Simulation summary

The (010) facet of BiNa3O4 (P2/c) was studied in r2SCAN, where its surface energy equals 0.71 J/m².
Within r2SCAN, the (001) facet of Mo5Nb5Si6 (Cm) is found to have a surface energy of 2.55 J/m².
Within r2SCAN, the (001) facet of Al2Ca3O6 (I4/mmm) is found to have a surface energy of 1.01 J/m².
Within r2SCAN, the (10-1) facet of Al3LaO6 (C2/c) is found to have a surface energy of 0.85 J/m².